DFT results

CrSbS3 (space group Pnma) was studied in r2SCAN+rVV10 shifted to the HSE06 gap, where its theoretical absorption onset energy minus bandgap equals 0.56 eV, its threshold energy for direct absorption of 10 per micrometer equals 2.38 eV, its coefficient of direct absorption for 589 nm light equals 0.17 per μm and its maximum theoretical PV efficiency for a 0.5-micrometer-thick absorber (direct absorption only) equals 13.2 %.
Within hybrid DFT (HSE06), NaCaRhH6 (space group F-43m) is found to have a theoretical smallest direct gap of 4.75 eV and a theoretical band-gap energy (incl. SOC) of 4.14 eV.